3C-SiC (F-43m), Ba on Si's site, charge +2, 4 unpaired electrons, no free-carrier scattering, 1e20 defects/cm³
functional: r²SCAN + T-matrix and Boltzmann transport
remark: this method missed its lab check on dopants that give free carriers; leaves out scattering by the defect's spin or reorientation
mean inverse phonon lifetime at 2 THz from the defect mass difference alone: 1.4 ns⁻¹
mean inverse phonon lifetime at 3 THz from the defect mass difference alone: 12 ns⁻¹
mean inverse phonon lifetime at 4 THz from the defect mass difference alone: 110 ns⁻¹
mean inverse phonon lifetime at 6 THz from the defect mass difference alone: 240 ns⁻¹
mean inverse phonon lifetime at 8 THz from the defect mass difference alone: 75 ns⁻¹
mean inverse phonon lifetime at 12 THz from the defect mass difference alone: 60 ns⁻¹

cubic diamond (C), substitutional Mo impurity (Mo_C), charge +1, 1 unpaired electron, no free-carrier scattering, 1e20 defects/cm³
functional: PBEsol (partly with r²SCAN force constants) + T-matrix and Boltzmann transport
remark: the same calculation in r2SCAN missed its lab check on dopants that give free carriers; leaves out scattering by the defect's spin or reorientation; rough, as its electronic state depends on the k-points; sensitive to a small gap between the defect's levels
mean inverse phonon lifetime at 4 THz from the defect mass difference alone: 3.6 ns⁻¹
mean inverse phonon lifetime at 6 THz from the defect mass difference alone: 45 ns⁻¹
mean inverse phonon lifetime at 8 THz from the defect mass difference alone: 660 ns⁻¹
mean inverse phonon lifetime at 12 THz from the defect mass difference alone: 130 ns⁻¹
mean inverse phonon lifetime at 16 THz from the defect mass difference alone: 63 ns⁻¹
mean inverse phonon lifetime at 24 THz from the defect mass difference alone: 79 ns⁻¹